Calculated properties

Within r²SCAN, Cd on Ga's site next to Sc on Ga's site in wurtzite GaN (space group P63mc) (charge -1) is found to have a Bader charge of N (one atom 3.6 Å from the defect's centre) of -1.59 e, a Bader charge of Ga (one atom 4.0 Å from the defect's centre) of 1.60 e, a Bader charge of Ga (one atom 4.1 Å from the defect's centre) of 1.62 e, a Bader charge of N (one atom 4.5 Å from the defect's centre) of -1.63 e and a Bader charge of Ga (mean over 3 atoms 4.6 Å from the defect's centre) of 1.61 e.